First-principles data

When a Si₂Ge≡Ge• centre near the SiO₂/relaxed Si₀.₂₅Ge₀.₇₅(001) interface (1.4 Å into the Si0.25Ge0.75 from interface 1, total charge 0, reaction: Ge• + NH3 → Ge-NH2 + H) is calculated with HSE06 (remark: one path at one site in one model; the bonds that change differ from those named; the released atom ends up bonded, not free; an end point may not be fully relaxed; the products have a lower arrangement; not checked against measurements), the barrier height for the reverse reaction is 0.96 eV.